1. amorphous In-Ga-Zn-O (In:Ga:Zn = 4:2:3), In atom (bonded to 5 O; 3.89 Å from the defect) at an O vacancy holding two H (charge +2; as one H on metal and a hydroxyl; the missing O was bonded to 1 In, 1 Ga and 2 Zn; nearest metals Ga at 1.8 Å, Zn at 2.1 Å, In at 2.5 Å, Zn at 2.9 Å and Zn at 3.5 Å): HSE06 on r2SCAN geometries (remark: such values missed their lab check, which had only other elements; a learned potential made the glass) quadrupole coupling C_Q of ¹¹⁵In -227 MHz
2. O substituting for As near the interface of Al2O3 with As-terminated In0.5Ga0.5As(001), in the In0.5Ga0.5As, 4.4 Å away from interface 1 with Al2O3, top (001) face, arsenic termination: HSE06 (remark: one site in one model; a metastable level; includes a wider rearrangement of the stack; this method missed its lab check) transition level above valence band of In0.5Ga0.5As (0/-1) 0.22 eV
3. ligand-transfer intermediate in the gas-phase reaction BBr3 + BH3 → BHBr2 + BH2Br, S = 0, new bonds formed and old bonds not yet broken: PBE0-D3(BJ)//ωB97X-D3(BJ) (remark: not checked against measurements) enthalpy at 298 K relative to the separated reactants -70.5 kJ/mol
4. an N vacancy near the interface of Si3N4 on the polar faces of Al0.25Ga0.75N, 1.8 Å into the amorphous Si3N4 from interface 2, the N face, (000-1), of Al0.25Ga0.75N against Si3N4, at a site bonded to 3 Si, Fermi level at the VBM of Al0.25Ga0.75N, against N2 molecules: HISS (remark: one site in one model; not checked against measurements) formation energy (charge +3) -3.58 eV, formation energy (charge +2) -2.04 eV, formation energy (charge +1) 0.40 eV, formation energy (charge -1) 5.99 eV